Calculated properties

At the PET-OMat-S (machine-learned potential) level, NaBSe2 (space group I-42d) (using the AgBSe2 cell parameters) shows an elastic modulus C11 of 110.5 GPa, an elastic modulus C12 of 66.52 GPa, an elastic modulus C13 of 53.92 GPa, an elastic modulus C33 of 64.05 GPa and an elastic modulus C44 of 4.59 GPa.
According to PET-OMat-S (machine-learned potential), Cs3ErV2O8 (space group P-3m1) has an elastic modulus C11 of 97.29 GPa, an elastic modulus C12 of 43.39 GPa, an elastic modulus C13 of 29.69 GPa, an elastic modulus C33 of 48.11 GPa and an elastic modulus C44 of 5.21 GPa.
At the EAM (force field) level, Cu4PtAl5 (space group P4/mmm) shows an elastic modulus C11 of 61.93 GPa, an elastic modulus C12 of 94.90 GPa, an elastic modulus C13 of 86.35 GPa, an elastic modulus C33 of 174.9 GPa and an elastic modulus C44 of 41.06 GPa.
According to GFN1-xTB (tight binding), SbB4N5 (space group I-4) (remark: doubtful: the cell is unstable against strain in DFT) has an elastic modulus C11 of 313.1 GPa, an elastic modulus C12 of 315.1 GPa, an elastic modulus C13 of 209.7 GPa, an elastic modulus C33 of 475.1 GPa and an elastic modulus C44 of 115.3 GPa.
At the MACE-MPA-0 (machine-learned potential) level, VCu (space group P4/mmm) shows an elastic modulus C11 of 233.3 GPa, an elastic modulus C12 of 79.10 GPa, an elastic modulus C13 of 114.2 GPa, an elastic modulus C33 of 224.2 GPa and an elastic modulus C44 of 107.4 GPa.
According to BEEF-vdW, LaPb (space group Pm-3m) (remark: doubtful: the cell is unstable against strain in DFT) has an elastic modulus C11 of 1.70 GPa, an elastic modulus C12 of 65.30 GPa and an elastic modulus C44 of -9.90 GPa.
According to r2SCAN meta-GGA, PdS (space group P63/mmc) (remark: doubtful: the cell is unstable against strain in DFT) has an elastic modulus C11 of 134.8 GPa, an elastic modulus C12 of 151.4 GPa, an elastic modulus C13 of 113.6 GPa, an elastic modulus C33 of 208.7 GPa and an elastic modulus C44 of -3.89 GPa.
According to GGA-PBEsol, IrGa (space group P6_3/mmc) (remark: doubtful: the cell is unstable against strain in DFT) has an elastic modulus C11 of 135.1 GPa, an elastic modulus C12 of 218.2 GPa, an elastic modulus C13 of 186.8 GPa, an elastic modulus C33 of 329.3 GPa and an elastic modulus C44 of 145.6 GPa.